[r2SCAN meta-GGA] NiVO4 (C2/c), (110) surface, 9.0 Å film: valence band maximum below the vacuum level = 8.06 eV
[TM] TlSe-type In0.5Ga0.5Te, (100)-oriented surface, 16.5 Å slab: valence band maximum below the vacuum level = 4.99 eV